{"formula": "ordered Ga0.5Al0.5Sb", "sg": "P-4m2", "case": "-3% biaxial strain in the (001) plane, other dimensions held", "xc": "HSE06@PBE", "calculated Eg^dir [eV]": 1.267}
{"formula": "InGaBi2S6", "sg": "P-6m2", "xc": "PBEsol", "lattice parameter a [Å]": 4.250, "length of lattice vector c [Å]": 15.55, "ρ_calc [g/cm3]": 5.425, "mean nearest-neighbour (NN) spacing [Å]": 2.538, "minimum distance from In to its nearest neighbors [Å]": 2.454, "d_max from In to its first coordination shell [Å]": 2.619}